Calculated properties

Calculations on a nitrogen–antimony defect pair (N_i–Sb_Si) in silicon (in the q = +2 charge state) with r2SCAN (remark: such values missed their lab check; one k-point can split like atoms by about 0.3 eV; the frozen core may make Si's shifts 10 to 20% too large) yield an initial-state Si 2p binding-energy shift from the perfect crystal (one atom 3.7 Å from the defect's centre) of 1.21 eV, an initial-state Si 2p binding-energy shift from the perfect crystal (one atom 4.1 Å from the defect's centre) of 0.98 eV, an initial-state Si 2p binding-energy shift from the perfect crystal (mean over 2 atoms 4.5 Å from the defect's centre) of 0.41 eV, an initial-state Si 2p binding-energy shift from the perfect crystal (mean over 2 atoms 4.8 Å from the defect's centre) of 0.34 eV and an initial-state Si 2p binding-energy shift from the perfect crystal (one atom 5.4 Å from the defect's centre) of 0.72 eV.